Computed values

Calculations on La2Au6Al [No. 164] (-0.8% uniaxial strain along [0001]) with MACE-MPA-0 (machine-learned potential) yield a total energy per atom referenced to zero strain of 0.199 meV/atom and a tension-positive uniaxial stress of -0.366 GPa.